Simulation summary

Compound; Space group; System; Theory; Remark; Midgap formation energy [eV]
AlTaO4 (aluminum tantalate); C2/m; missing O atom, Wyckoff position 4i (0.14, 0, 0.03), at the chemical potential limit that most favours the defect; r2SCAN with HSE06 band edges; further charges may be stable; 0.43